Ti2InN MAX phase, dilute-limit Fe incorporation / r2SCAN / dissolution energy of iron: 0.33 eV / ΔH_sol(Fe) at saturation: 0.47 eV / ΔV_rel(Fe): -5.1 Å³